Relaxed structures from a DFT study of an O vacancy near the interface of SiO2 on the polar faces of Al0.25Ga0.75N

They can include metastable forms and reference structures, such as a clean host or a free molecule. Learned potentials proposed many of the starting structures, and made any amorphous part.

A periodic cell (Al40Ga118H12N150O145Si66, charge +2), relaxed in HSE06:
531
Lattice="11.0371 11.4701 0 -11.9201 11.4701 0 0.8757 -0.6175 24.9292" pbc="T T T"
N 1.857 20.306 0.449
N -2.981 7.17 0.507
N 2.307 8.85 0.46
N -3.424 18.655 0.484
N -6.854 11.058 0.593
N 4.626 11.07 0.61
N -2.067 4.162 0.695
N 3.3 5.717 0.725
N 0.171 6.455 0.71
N -6.058 7.93 0.692
N 5.425 7.938 0.701
N -2.514 15.623 0.679
N 2.852 17.182 0.73
N -0.279 17.909 0.711
N -0.706 9.569 0.835
N -3.691 10.316 0.843
N 7.784 10.325 0.845
N 1.446 11.864 0.827
N 0.598 14.852 0.843
N -5.675 16.364 0.751
N 5.804 16.364 0.758
N -1.163 21.034 0.849
N -1.106 1.138 0.937
N 1.038 3.396 0.858
N -10.043 11.879 0.881
N -1.546 12.595 0.922
N -4.693 13.369 0.868
N 6.787 13.378 0.879
N -7.783 14.165 0.97
N 3.695 14.163 0.973
Ga -1.184 7.715 1.243
Ga -7.388 9.297 1.223
Ga 4.11 9.306 1.248
Ga -3.884 16.879 1.249
Ga -1.62 19.182 1.236
Ga -3.445 5.403 1.274
Ga 1.928 7.022 1.291
Ga -4.264 8.509 1.315
Ga 7.232 8.515 1.316
Al -10.426 10.061 1.294
Al 1.055 10.064 1.32
Ga -8.176 12.316 1.32
Ga 3.304 12.321 1.339
Ga -0.763 16.162 1.341
Ga 1.479 18.502 1.274
Ga -2.462 2.398 1.417
Ga 2.791 3.968 1.438
Ga -0.318 4.7 1.35
Al 5.027 6.17 1.388
Al -1.992 10.851 1.44
Al 9.491 10.858 1.44
Ga -5.127 11.552 1.355
Ga 6.365 11.564 1.373
Al 0.154 13.116 1.449
Ga -2.908 13.862 1.405
Ga 2.344 15.443 1.441
Al 4.576 17.643 1.386
Al 0.593 1.655 1.469
Ga -6.005 14.638 1.507
Ga 5.471 14.642 1.513
N -1.205 7.725 3.212
N -7.375 9.228 3.22
N 4.106 9.232 3.228
N 1.103 9.986 3.211
N -3.885 16.922 3.234
N -1.646 19.192 3.211
N 0.659 21.454 3.206
N 0.626 1.649 3.328
N -0.309 4.698 3.288
N -3.445 5.451 3.25
N 5.006 6.222 3.28
N 1.974 7.019 3.26
N -4.322 8.486 3.257
N 7.159 8.488 3.256
N -2.035 10.794 3.306
N 9.443 10.798 3.31
N -5.147 11.559 3.3
N 6.331 11.564 3.311
N -8.195 12.326 3.29
N 3.28 12.327 3.294
N 0.188 13.111 3.308
N -2.945 13.876 3.343
N -0.751 16.16 3.281
N 4.562 17.69 3.282
N 1.529 18.486 3.256
N 2.807 4.003 3.365
N 8.531 13.882 3.354
N -6.009 14.678 3.414
N 5.466 14.68 3.42
N 2.363 15.471 3.368
Ga 1.03 3.442 3.949
Ga -2.087 4.214 3.932
Al 3.264 5.75 3.916
Ga 0.162 6.485 3.882
Ga -2.97 7.225 3.896
Al -6.059 7.99 3.869
Al 5.426 7.989 3.869
Al 2.385 8.761 3.894
Ga -0.703 9.503 3.868
Ga -3.824 10.275 3.914
Ga 7.66 10.276 3.917
Ga -6.907 11.021 3.918
Ga 4.574 11.026 3.927
Ga -9.971 11.8 3.879
Ga 1.505 11.805 3.89
Ga -1.597 12.596 3.922
Ga 9.881 12.598 3.928
Ga -7.797 14.127 3.946
Ga 0.585 14.908 3.944
Ga -2.53 15.682 3.921
Al -5.598 16.447 3.92
Al 5.875 16.451 3.929
Al 2.817 17.225 3.914
Ga -0.277 17.952 3.873
Ga -3.407 18.692 3.89
Al 1.94 20.23 3.885
Ga -1.14 20.972 3.861
Ga -4.71 13.344 3.966
Ga 6.769 13.352 3.975
Ga 3.679 14.134 3.953
N 3.229 5.76 5.813
N 0.183 6.457 5.848
N -2.962 7.249 5.843
N -6.069 8.029 5.777
N 5.411 8.029 5.774
N 2.399 8.742 5.812
N -0.71 9.516 5.809
N -9.988 11.813 5.824
N 1.491 11.815 5.825
N -5.599 16.446 5.812
N 5.878 16.448 5.821
N 2.787 17.232 5.814
N -0.257 17.924 5.844
N -3.404 18.718 5.837
N 1.958 20.212 5.811
N -1.151 20.986 5.809
N 0.991 3.452 5.876
N -2.042 4.221 5.873
N -3.862 10.311 5.866
N 7.615 10.312 5.866
N -6.886 11.009 5.881
N 4.592 11.013 5.883
N -1.606 12.588 5.852
N 9.87 12.59 5.859
N -4.733 13.312 5.898
N 6.744 13.316 5.905
N -7.81 14.124 5.882
N 3.668 14.126 5.887
N 0.549 14.918 5.871
N -2.483 15.688 5.864
Al 1.924 6.983 6.422
Al -7.341 9.256 6.448
Al 4.141 9.257 6.445
Ga 1.049 10.035 6.449
Ga -2.058 10.788 6.435
Ga 9.422 10.789 6.432
Ga -2.944 13.872 6.449
Al -0.742 16.171 6.446
Al 1.482 18.458 6.423
Ga -1.624 19.211 6.443
Ga 0.61 21.503 6.448
Ga 0.608 1.63 6.46
Ga 2.777 3.961 6.454
Al -0.301 4.701 6.452
Ga -3.406 5.468 6.517
Ga 5.009 6.249 6.497
Ga -1.184 7.743 6.452
Ga -4.31 8.51 6.492
Ga 7.172 8.51 6.487
Al -5.161 11.561 6.476
Al 6.32 11.563 6.477
Ga -8.224 12.315 6.469
Ga 3.253 12.319 6.474
Ga 0.165 13.101 6.463
Ga 8.534 13.875 6.455
Ga -6.028 14.66 6.483
Ga 5.45 14.664 6.491
Ga 2.333 15.436 6.454
Ga -3.846 16.936 6.508
Ga 4.564 17.723 6.505
N -0.305 4.673 8.335
N 1.923 6.963 8.324
N -0.744 16.144 8.328
N 1.483 18.442 8.329
N 0.634 1.59 8.401
N 2.804 3.922 8.388
N -1.215 7.767 8.394
N 7.128 8.484 8.448
N -7.308 9.231 8.363
N 4.172 9.234 8.355
N 1.054 10.097 8.415
N -2.056 10.777 8.367
N 9.417 10.78 8.364
N -5.169 11.582 8.368
N 6.309 11.585 8.369
N -8.255 12.36 8.423
N 3.222 12.363 8.425
N 0.195 13.059 8.402
N -2.952 13.86 8.367
N 8.525 13.864 8.373
N -6.063 14.699 8.436
N 5.416 14.703 8.444
N 2.362 15.399 8.388
N -1.658 19.234 8.385
N 0.612 21.565 8.422
N -3.453 5.446 8.467
N 5.055 6.247 8.489
N -4.352 8.483 8.455
N -3.894 16.914 8.457
N 4.611 17.72 8.497
Ga 0.108 6.467 8.932
Ga 2.378 8.762 8.894
Al -7.81 14.15 8.935
Al 3.667 14.156 8.935
Ga -0.331 17.939 8.929
Ga 1.94 20.235 8.919
Ga 1.024 3.401 9.027
Ga -2.072 4.172 9.016
Ga 3.273 5.685 9.025
Ga -0.731 9.536 9.036
Ga -3.835 10.286 8.987
Ga 7.641 10.287 8.985
Ga -6.924 11.041 9.012
Ga 4.555 11.046 9.005
Al -9.977 11.856 9.004
Al 1.501 11.854 9.011
Ga -1.622 12.579 8.959
Ga 9.855 12.58 8.956
Ga -4.721 13.381 9.013
Ga 6.757 13.383 9.017
Ga 0.583 14.871 9.023
Ga -2.512 15.64 9.005
Ga 2.828 17.162 9.034
Ga -1.181 21.004 9.022
Ga -2.977 7.239 9.1
Al 5.419 8.008 9.135
Al -5.606 16.42 9.128
Al 5.87 16.426 9.138
Ga -3.418 18.706 9.089
Al -6.061 8.009 9.152
N 2.345 8.699 10.838
N -7.845 14.188 10.777
N 3.633 14.197 10.776
N -2.054 4.112 10.928
N 0.147 6.494 10.855
N -3.801 10.293 10.902
N 7.669 10.295 10.902
N -1.629 12.594 10.863
N 9.844 12.595 10.859
N -2.495 15.581 10.916
N -0.296 17.968 10.852
N 1.902 20.184 10.882
N 0.982 3.321 10.973
N 3.197 5.727 11.012
N -2.951 7.237 11.041
N -0.693 9.576 11.029
N -6.956 11.023 10.991
N 4.521 11.027 10.986
N -9.957 11.87 10.959
N 1.528 11.866 10.965
N -4.675 13.384 10.963
N 6.802 13.383 10.968
N 0.544 14.791 10.966
N 2.751 17.207 11.021
N -3.399 18.705 11.028
N -1.155 21.044 11.013
N -6.136 8.076 11.138
N 5.339 8.077 11.119
N -5.614 16.397 11.089
N 5.862 16.402 11.104
Al 1.868 6.958 11.156
Al 1.42 18.437 11.185
Ga 1.119 10.055 11.413
Ga -8.139 12.45 11.448
Ga 0.647 21.535 11.375
Al 0.53 1.557 11.533
Ga -0.291 4.682 11.518
Ga -2.069 10.84 11.513
Ga 9.403 10.843 11.504
Ga -5.143 11.584 11.503
Ga 6.332 11.584 11.51
Ga 3.341 12.459 11.45
Al 0.095 13.029 11.532
Al -2.91 13.847 11.531
Al 8.568 13.846 11.539
Ga -0.732 16.15 11.504
Ga 2.741 3.891 11.645
Al 3.948 9.335 11.634
Ga -6.109 14.548 11.579
Ga 5.369 14.551 11.57
Ga 2.296 15.369 11.644
Ga -3.328 5.407 11.669
Ga -1.16 7.739 11.723
Ga -4.265 8.541 11.671
Ga 7.211 8.538 11.66
Al -7.519 9.339 11.7
Ga -3.77 16.874 11.656
Ga -1.61 19.207 11.716
Ga 4.972 6.219 11.778
Ga 4.524 17.693 11.806
O 4.644 13.455 13.03
O 0.232 0.974 13.149
O 2.856 9.681 13.107
O -6.827 13.491 13.05
H 2.795 3.77 13.169
H -0.934 7.872 13.239
O -8.49 9.659 13.205
O -0.2 12.474 13.16
O -2.621 13.628 13.227
O 8.859 13.613 13.233
H 2.352 15.244 13.168
O -0.544 16.613 13.244
H -1.387 19.343 13.23
O -0.115 5.163 13.256
O 6.46 11.346 13.281
O -5.014 11.355 13.27
O -2.8 5.247 13.392
O -3.915 8.914 13.436
O 7.552 8.9 13.428
O -3.233 16.718 13.376
O 5.004 6.08 13.611
O -2.384 11.061 13.649
O 4.518 17.531 13.64
O 9.08 11.05 13.678
Si -1.627 12.576 13.912
Si 9.854 12.561 13.921
Si -3.954 10.413 13.995
Si 7.519 10.392 14.001
Si -1.409 5.236 14.194
Si -1.841 16.71 14.175
Si 4.762 13.706 14.637
O 3.249 7.633 14.717
Si 3.067 9.215 14.658
Si -6.696 13.728 14.66
Si -8.341 9.234 14.783
O -5.558 14.905 14.819
O 5.918 14.857 14.813
O 2.832 19.109 14.839
Si 4.169 6.319 14.959
Si 3.707 17.768 15.009
O 4.424 9.943 15.068
O -1.288 4.011 15.241
O 3.052 5.167 15.209
O -1.422 6.548 15.194
O -6.967 9.925 15.22
O -8.168 14.123 15.218
O 3.282 14.096 15.166
O -1.741 15.487 15.229
O 2.579 16.615 15.249
O -1.833 18.026 15.157
O -0.851 1.45 15.46
O -4.42 10.527 15.546
O 6.983 10.466 15.542
O 5.18 12.442 15.549
O -6.253 12.464 15.547
O -1.317 12.92 15.464
O 1.177 3.203 15.702
O 1.826 9.516 15.69
O 0.717 14.642 15.693
Si 2.709 3.715 15.829
O -9.571 9.579 15.797
Si 2.251 15.148 15.82
O -3.733 5.523 15.943
Si -5.955 10.933 15.945
Si 5.447 10.892 15.852
O -4.169 17.072 15.921
Si -0.394 2.927 15.999
Si -0.858 14.404 15.989
Si 6.684 15.474 16.104
Si -4.794 15.556 16.09
Si -2.562 6.621 16.315
O 5.073 6.55 16.333
Si -2.957 18.143 16.288
O -6.413 6.445 16.381
O 8.666 8.266 16.549
O -2.902 8.215 16.584
O -0.647 9.635 16.577
O 7.724 14.408 16.731
O -3.761 14.499 16.736
O -0.988 21.164 16.663
Si 0.886 9.336 16.974
Si 0.556 20.896 17.137
O 5.526 15.63 17.232
O -5.957 15.739 17.216
O 2.954 3.863 17.404
Si -2.071 9.366 17.353
Si 9.5 9.393 17.377
O 5.032 10.593 17.399
O 2.527 15.181 17.401
O -6.23 10.712 17.506
O -0.836 3.001 17.573
O -1.279 14.485 17.571
Si 5.634 5.779 17.673
O -2.892 10.715 17.709
O 8.576 10.702 17.691
Si 5.151 17.127 17.715
O -2.425 17.649 17.738
O -2.02 6.156 17.773
O 1.035 7.959 17.848
O 0.648 19.442 17.906
O 1.384 10.608 17.999
Si -2.387 2.91 18.068
Si -2.839 14.461 18.068
O -9.995 10.565 18.205
O -4.571 6.208 18.537
O 6.948 6.313 18.512
O 4.418 5.711 18.745
Si 2.636 16.049 18.734
Si 3.186 4.645 18.762
O -1.532 8.917 18.831
O 3.955 16.979 18.787
Si -3.061 5.711 18.934
Si 5.003 11.152 18.883
O 8.43 13.026 18.898
O -3.064 13.088 18.867
O 1.374 17.028 18.905
Si -3.453 17.273 18.927
O -1.988 20.397 18.871
O 1.904 5.626 19.038
Si 8.071 11.476 19.035
O 4.143 12.518 18.985
O -2.88 4.108 19.057
Si -6.364 11.025 19.074
Si -3.349 11.532 19.055
O -3.306 15.659 19.068
Si 1.285 7.085 19.217
O -7.23 12.393 19.243
Si 0.958 18.558 19.249
Si 1.134 11.203 19.42
O 6.493 11.349 19.36
O -4.838 11.269 19.54
Si -10.163 11.115 19.728
O 3.486 3.46 19.799
O -6.967 9.71 19.827
O 4.208 9.976 19.817
O 2.752 14.846 19.828
O 2.217 1.184 19.912
O 2.41 8.067 19.957
O 2.204 19.271 19.988
O 1.895 12.378 20.088
Si -8.239 13.348 20.104
Si 3.275 13.365 20.066
O 0.048 6.899 20.234
Si -1.403 9.751 20.203
Si 10.047 9.854 20.204
O 11.259 10.909 20.16
O -2.594 6.419 20.305
O 0.108 10.453 20.317
O 8.738 10.779 20.327
O -2.394 10.987 20.266
O -2.978 18.003 20.28
O -0.307 18.35 20.264
Si 3.547 8.847 20.678
Si -8.177 9.089 20.716
O -9.29 10.258 20.778
Si -1.337 7.055 21.076
Si -1.687 18.607 21.06
O -1.501 8.649 21.33
O -1.771 20.201 21.338
O 4.084 13.401 21.426
O -7.59 13.42 21.573
O -6.145 11.239 22.125
O 3.732 8.541 22.179
O -7.84 8.64 22.245
O 5.286 11.189 22.173
O -1.374 6.431 22.582
Si -6.681 12.651 22.64
Si 4.863 12.663 22.629
O -1.813 17.94 22.562
O 5.392 4.264 23.216
O 1.628 7.324 23.228
O -5.327 8.628 23.164
O 6.124 8.645 23.176
O 0.022 4.294 23.297
O 2.782 4.726 23.329
O 4.905 15.612 23.266
O -0.434 15.756 23.279
O 2.324 16.165 23.349
O 1.115 18.783 23.257
O -1.261 1.939 23.385
O -2.672 4.141 23.408
O -4.082 6.24 23.409
O 7.403 6.275 23.403
O 1.094 12.261 23.443
O -5.491 13.435 23.41
O -1.688 13.392 23.364
O 6.083 13.41 23.367
O -3.129 15.573 23.382
O 1.556 0.883 23.519
O 2.26 9.899 23.498
Ga -5.462 10.366 23.54
O 4.257 18.054 23.541
O 4.662 6.652 23.576
O -2.735 8.3 23.584
Si 2.783 8.347 23.602
O 8.731 8.345 23.554
O -1.142 10.327 23.605
Ga 6.045 10.381 23.592
O 10.347 10.361 23.637
O -3.71 10.879 23.556
O 7.777 10.912 23.569
Si 2.255 19.852 23.559
Ga 1.221 5.575 23.703
Si -2.525 6.711 23.706
O -9.459 9.87 23.672
O 3.653 12.297 23.709
Ga -4.888 15.202 23.739
Ga 6.6 15.213 23.747
Ga 0.763 17.04 23.689
Si -2.955 18.231 23.676
Si -1.249 3.478 23.813
Si -5.326 7.231 23.849
O -7.792 12.135 23.773
Si -1.699 14.934 23.793
Ga -0.191 0.606 23.889
Si 4.222 5.091 23.86
Si 6.162 7.246 23.867
Ga -0.647 12.045 23.886
Si 3.771 16.532 23.863
Si -2.613 9.832 24.005
Si 8.879 9.864 24.009
Si 2.323 11.437 24.011
Si -9.202 11.416 24.056
H 0.098 9.05 24.746
H 1.511 14.242 24.75
H 1.94 2.749 24.765
H -3.863 12.727 24.774
H 7.624 12.735 24.785
H -0.337 20.516 24.759
H -6.809 13.585 24.888
H 4.637 13.593 24.891
